Calculated properties

optB88-vdW//rev-vdW-DF2 gives the reaction BHOC(CF3)(CHC(CF3)(O))* → hfac* + BH* on Rh(100) (hfac: hexafluoroacetylacetonate) (remark: the same calculation in rev-vdW-DF2 missed its lab check; further bonds break past the saddle) an Ea from the adsorbed reactant of 0.75 eV.
RPBE//rev-vdW-DF2 gives N₂O(a) → N₂(a) + O(a) on Ru(0001) precovered with 1.3 2,3-dimethylbutadiene/nm² (1.59 nm² cell, dmbd: 2,3-dimethylbutadiene) an Ea from the adsorbed reactant of 0.14 eV, a reverse reaction barrier with respect to separately adsorbed products of 3.20 eV and a transition-state level on the energy profile, with the gas-phase reactant as zero of -0.08 eV.
rev-vdW-DF2 predicts that the surface reaction N₂H₄(ads) → 2 NH₂(ads) on Mo(321) with 2.4 preadsorbed Cp ligands per nm² (surface cell area 1.67 nm²) (remark: this method missed its lab check on clean surfaces' barriers; the layer has a lower arrangement that the search missed) has an Ea from the adsorbed reactant of 0.37 eV.